First-principles data

When a free-standing Hf0.5Zr0.5O2 slab (parent phase: tetragonal P42/nmc, orientation: (110), cation layers: 4) (2 H2O adsorbed on each side of the slab per 26 Å² cell, Hf and Zr on alternating planes, indexed to a 3.6 × 3.6 × 5.2 Å bulk cell) is calculated with PBEsol on r2SCAN+rVV10 geometries (remark: not checked against measurements; sensitive to the arrangement of H), the absolute difference in E_vac between the top and bottom surfaces is 0.00 eV. We ran r2SCAN+rVV10 on a freestanding ZrO2 membrane with (110) faces and 8 cation layers, derived from the monoclinic P21/c polymorph (3 H2O adsorbed on each surface per 39 Å² cell) (remark: not checked against measurements; sensitive to the arrangement of H) and found that its absolute difference in E_vac between the top and bottom surfaces is 0.01 eV and its Δ(E_vac − E_VBM) relative to the bare film (bulk VBM, mean of the two faces) is 0.15 eV. When a freestanding HfO2 membrane with (100) faces and 6 cation layers, derived from the monoclinic P21/c polymorph (1 NH3 adsorbed on each surface per 27 Å² cell) is calculated with PBEsol on r2SCAN+rVV10 geometries (remark: not checked against measurements; sensitive to the arrangement of H), the absolute difference in E_vac between the top and bottom surfaces is 0.00 eV.